Computed values

- Gd2Zr2O7 [Fd-3m]: DFT-r2SCAN electrons per atom (filled shells, O 2p) 4.9, band centre from the valence band top (filled shells, O 2p) -1.98 eV
- VWMo2 [P4/mmm, No. 123]: DFT-r2SCAN electrons per atom (filled shells, V 3d) 3.8, band centre from the Fermi level (filled shells, V 3d) -1.79 eV, electrons per atom (filled shells, W 5d) 4.9, band centre from the Fermi level (filled shells, W 5d) -2.86 eV, electrons per atom (filled shells, Mo 4d) 5.3, band centre from the Fermi level (filled shells, Mo 4d) -2.57 eV
- CsCdNpSe3 [Cmcm, No. 63]: r2SCAN+rVV10 electrons per atom (filled shells, Cs 5p) 6.0, band centre from the valence band top (filled shells, Cs 5p) -9.24 eV, electrons per atom (filled shells, Cd 4d) 10, band centre from the valence band top (filled shells, Cd 4d) -9.43 eV, electrons per atom (filled shells, Np 6d) 2.0, electrons per atom (filled shells, Np 5f) 4.2
- Lu2FeTiO6 [P-1, No. 2]: r2SCAN+U electrons per atom (filled shells, Ti 3d) 1.9, band centre from the valence band top (filled shells, Ti 3d) -4.91 eV, electrons per atom (filled shells, O 2p) 5.0, band centre from the valence band top (filled shells, O 2p) -3.98 eV